Simulation summary

Crystal, Symmetry, Theory, Formation energy from the elements [eV per atom]
YSbSe3, P21/m, r²SCAN+D4, -1.2